[r²SCAN+rVV10 shifted to the HSE06 gap] La1 P1 Se1 [Pnma]: calculated optical absorption onset relative to Eg = 0.77 eV, photon energy hν at the 10 per micron onset of direct absorption = 2.55 eV, α_direct at λ = 589 nm = 5.7 per μm, ideal PCE at 0.5 μm absorber thickness (direct transitions only) = 13.4 %
[r²SCAN+rVV10 shifted to the HSE06 gap] Cl2 Pa1 Se1 [P2_1/m]: calculated optical absorption onset relative to Eg = 0.05 eV, photon energy hν at the 10 per micron onset of direct absorption = 4.59 eV, α_direct at λ = 589 nm = 0.00 per μm, ideal PCE at 0.5 μm absorber thickness (direct transitions only) = 8.4 %
[r²SCAN shifted to the HSE06 gap] C7 Y4 [P2_1/c]: calculated optical absorption onset relative to Eg = 0.18 eV, photon energy hν at the 10 per micron onset of direct absorption = 1.60 eV, α_direct at λ = 589 nm = 33 per μm, ideal PCE at 0.5 μm absorber thickness (direct transitions only) = 27.7 %
[r²SCAN shifted to the HSE06 gap] Sc2Se3 [P-31c]: calculated optical absorption onset relative to Eg = 0.38 eV, photon energy hν at the 10 per micron onset of direct absorption = 2.55 eV, α_direct at λ = 589 nm = 0.39 per μm, ideal PCE at 0.5 μm absorber thickness (direct transitions only) = 15.7 %